Computed values

| compound | space group | case | method | remark | result |
|---|---|---|---|---|---|
| LaZnNiGe2 | I-4m2 | - | r²SCAN+rVV10 | - | ΔEf -0.66 eV atom⁻¹ |
| BaPtAuBiSb | P21/m | (100) facet, t_film = 9.8 Å | LDA | - | electronic DOS in a window of about ±0.2 eV centered on the Fermi energy 0.444 states/eV per atom |
| MgZrGa6 | P4/mmm | neutral vacant Mg site (Va_Mg), 32 atoms/cell | GGA-PBEsol | - | electronic DOS in a window of about ±0.4 eV centered on the Fermi energy 0.376 states/eV per atom |
| SrSi7P10 | P1 | Se dopant on a P site (Se_P) (site 3 of 10), substitution level 1/20 | HSE06 | - | calculated largest spacing between adjacent energy levels near the Fermi level 1.151 eV; calculated occupied-unoccupied gap 0.000 eV |
| Cd2Hg3S2Te3 | R3m | - | SevenNet-0 (machine-learned potential) | - | G_Hill 8.94 GPa; VRH Young's modulus 24.77 GPa; second-order elastic constant C11 47.62 GPa; second-order elastic constant C12 28.66 GPa; second-order elastic constant C13 27.49 GPa; second-order elastic constant C33 62.97 GPa |
| Ta2Ge | I4/mcm | (101) facet, t_film = 10.0 Å | HSE06 | doubtful: it includes the strain energy of another functional's geometry | surface energy γ 2.30 J m⁻² |
| La6RuTe5 | C2/m | (100) facet, t_film = 11.0 Å | GGA-PBEsol | - | E_vac − EF 2.83 eV |
| ScHf2N3 | P-3m1 | (10-10) facet, t_film = 11.0 Å | GGA-PBEsol | - | electronic DOS in a window of about ±0.2 eV centered on the Fermi energy 0.296 states/eV per atom |